Calculated properties

Compound, Case, Functional, Remark, Result
clean (0001) surface of ruthenium, "reaction C3H8ClSi* → CH2* + C2H6ClSi* at a full inhibitor layer of chlorotrimethylsilane (bound by SiMe3Cl → SiC3H8Cl* + ½ H2; 2.5 per nm²), 1.57 nm² supercell", optB88-vdW//r2SCAN+rVV10, r2SCAN+rVV10 missed its lab check on layers' densities and losses; some of the layer's molecules broke further as it was packed, energy barrier 0.06 eV
"H-capped silicon (100)-(2×1) surface, one H on each atom of the dimers", "reaction Ru(acac)2(CO)2 → Ru(acac)(CO)2* + acac* (opening one of the surface's Si-Si bonds; Ru(acac)2(CO)2 = bis(acetylacetonato)dicarbonylruthenium), 2.36 nm² supercell", optB88-vdW//r2SCAN+rVV10, r2SCAN+rVV10 missed its lab check on barriers; a higher saddle may lie on the way; a lower path may exist; the saddle may be that of another motion, surface reaction barrier starting from the adsorbed state 1.57 eV; transition-state energy referenced to the reactants at infinite separation 0.80 eV; max ΔE‡ from a minimum on the path 1.58 eV
"methylated amorphous SiO2 (a model of SiOCH), with 2.8 Si-CH3 and 1.4 OH per nm², carrying the product of O-H* + Mo(PhEt)2 → O-Mo(PhEt)(PhEt·H)*", "reaction Mo(PhEt)(PhEt·H)* + H2 → Mo(PhEt·H)(H2)* + PhEt (with the co-reactant's H-H bond parted), 1.45 nm² supercell", rev-vdW-DF2//r2SCAN+rVV10, "not checked against measurements; a lower path may exist; an approximate top, which may be no true saddle; its electronic state is in doubt; one patch of a glass that a learned potential made; the precursor's own reaction is doubtful; the slab may have a lower form", surface reaction barrier starting from the adsorbed state 1.29 eV; transition-state energy referenced to the reactants at infinite separation 1.21 eV
clean (100) surface of TiN, "reaction C2H5* → C2H4 + H* at a full inhibitor layer of iodoethane (bound by EtI → C2H5* + I*; 1.7 per nm²), 1.78 nm² supercell", r2SCAN+rVV10, this method missed its lab check on layers' densities and losses, "energy barrier 1.34 eV; reaction energy to the adsorbed products 0.96 eV; reaction energy including product desorption 1.78 eV; byproduct desorption energy, E_des 0.81 eV"
H-covered Si0.5Ge0.5(100)-(2×1) in which both atoms of every dimer carry one H each, "reaction Si-H* + Ru(EtCp)2 → Si-Ru(EtCp)* + EtCpH (Ru(EtCp)2 = bis(ethylcyclopentadienyl)ruthenium), 1.22 nm² supercell", optB88-vdW//r2SCAN+rVV10, r2SCAN+rVV10 missed its lab check on barriers; a lower path may exist; one random arrangement of the alloy, surface reaction barrier starting from the adsorbed state 1.57 eV; transition-state energy referenced to the reactants at infinite separation 0.72 eV
a-HfO2 with a surface OH coverage of 6.7 per nm², "reaction C2F3O2* + H2O → CF3COOH + OH* at a full inhibitor layer of CF3COOH (bound by CF3COOH + OH* → C2O2F3* + H2O; 4.2 per nm²), 1.19 nm² supercell", r2SCAN+rVV10, this method missed its lab check on layers' densities and losses; a higher saddle may lie on the way; one patch of a glass that a learned potential made, surface reaction barrier starting from the adsorbed state 1.60 eV; transition-state energy referenced to the reactants at infinite separation 0.33 eV
clean (110) surface of tungsten, "reaction [C8H18O3P]H* + MoCl5 → [C8H18O3P]MoCl4* + HCl at a full inhibitor layer of octylphosphonic acid (bound by OctPO3H2 → PC8H18O3* + ½ H2; 5.4 per nm²), 1.48 nm² supercell", rev-vdW-DF2//r2SCAN+rVV10, "not checked against measurements; from a constrained structure, not a true saddle; the adsorbed precursor is ionized, so this holds only at about one per cell", surface reaction barrier starting from the adsorbed state 3.71 eV
clean (001) surface of C54-type TiSi2, "reaction Ru(acac)3 → C15H20O6Ru* + H* (by C-H scission; Ru(acac)3 = tris(acetylacetonato)ruthenium), 1.57 nm² supercell", r2SCAN+rVV10, this method missed its lab check on barriers; crowded by its periodic images; other bonds change too; the adsorbed molecule has a nearly broken bond; the slab has a lower form, surface reaction barrier starting from the adsorbed state 1.09 eV
clean (111) surface of copper, "reaction C4H3S* + H2O → thiophene + OH* at a full inhibitor layer of thiophene (bound by thiophene → C4H3S* + ½ H2; 4.7 per nm²), 1.48 nm² supercell", rev-vdW-DF2//r2SCAN+rVV10, r2SCAN+rVV10 missed its lab check on layers' densities and losses; a higher saddle may lie on the way; includes a rearrangement of the surface; other bonds change too; the reference surface relaxed to a lower form; the surface rearranged as it relaxed, surface reaction barrier starting from the adsorbed state 0.94 eV
"H-capped germanium (100)-(2×1) surface, one H on each atom of the dimers", "reaction Ge-H* + MoO2Cl2 → Ge-Cl* + MoHO2Cl, 1.28 nm² supercell", rev-vdW-DF2//r2SCAN+rVV10, r2SCAN+rVV10 missed its lab check on barriers, surface reaction barrier starting from the adsorbed state 0.76 eV; transition-state energy referenced to the reactants at infinite separation 0.38 eV